First-principles data

| compound | space group | case | theory | remark | work function [eV] |
|---|---|---|---|---|---|
| (101)-oriented Al4AuPd surface | P4/mmm, tetragonal | d_slab = 13.7 Å | r²SCAN | - | 4.39 |
| (101)-oriented AsCaFRu surface | P4/nmm, tetragonal | d_slab = 10.8 Å | AM05 | - | 3.83 |
| (110)-oriented barium vanadium sulfide surface | C2221, orthorhombic | d_slab = 22.9 Å | GGA-PBEsol | - | 3.45 |
| (101)-oriented IrRhTi4 surface | P4/mmm, tetragonal | d_slab = 11.6 Å | r2SCAN+SOC | - | 3.29 |
| Al3Zn | - | (110) slab, thickness ≈ 8 Å, indexed as {100} in the underlying cubic cell, In substituted for the outermost Al | r²SCAN | - | 3.89 |
| (10-10)-oriented F6NiPd surface | R-3, rhombohedral | d_slab = 5.7 Å | r²SCAN | - | 7.87 |
| (11-20)-oriented Ag3Al surface | P-6m2, hexagonal | d_slab = 4.3 Å | HISS | - | 4.44 |
| Sc2GeTe4 | P-1 | (001) surface, 19.2 Å film | GGA-PBEsol | - | 4.83 |
| (11-20)-oriented AlBa2PPt6 surface | R-3m, rhombohedral | d_slab = 6.5 Å | r²SCAN | - | 4.31 |
| TiPtAuCu | I-4m2 | (100) surface, 9.7 Å film | r2SCAN+SOC | - | 4.99 |
| (110)-oriented Ru2SiW surface | P4/mmm, tetragonal | d_slab = 8.1 Å | r2SCAN+SOC | - | 4.69 |
| (110)-oriented Ge4IrRh surface | I41/amd, tetragonal | d_slab = 4.2 Å | rVV10 | - | 4.78 |
| (001)-oriented Ba3CaMg surface | Cmcm, orthorhombic | d_slab = 9.3 Å | HSE | - | 2.48 |
| TaW2B4 | Immm | (100) surface, 7.7 Å film | r²SCAN | - | 4.49 |
| (001)-oriented Ca3GaIn surface | Cmcm, orthorhombic | d_slab = 5.3 Å | vdW-DF-cx | - | 2.30 |
| HfAuAg | P4/mmm | (110) surface, 9.9 Å film | SOGGA | - | 4.48 |
| YSi2 | - | (10-11) film, about 8 Å thick, with Ga for the outermost Si | HISS | - | 4.18 |
| (001)-oriented Co2Pt surface | I41/amd, tetragonal | d_slab = 11.0 Å | N12 | - | 4.75 |
| (110)-oriented CrMoTa4 surface | P4/mmm, tetragonal | d_slab = 8.9 Å | HSE03 | - | 4.76 |
| (100)-oriented CuP2Pd7 surface | I4/mmm, tetragonal | d_slab = 7.8 Å | r²SCAN | - | 4.67 |
| (11-20)-oriented AuY3Zn2 surface | P-3m1, trigonal | d_slab = 5.0 Å | r²SCAN | - | 3.46 |
| TiNb2C | P63/mmc | (10-10) surface, 5.3 Å film | r²SCAN | - | 3.66 |
| (100)-oriented Bi2Ca2SSr2 surface | I4/mmm, tetragonal | d_slab = 7.8 Å | HSE | doubtful | 3.20 |
| (100)-oriented RhSrZn surface | P4/nmm, tetragonal | d_slab = 9.0 Å | r²SCAN | - | 3.04 |